At the r2SCAN meta-GGA level, an Ir_Fe (q = 0) center in Ir6FeW (P4/mmm) (supercell of 32 atoms) shows a DOS near EF (about ±0.4 eV) of 0.613 states/eV per atom, a spin polarization near the Fermi level of -1.27 %, a net spin magnetisation per cell of 3.381 Bohr magnetons and a maximum local spin moment of 3.463 Bohr magnetons.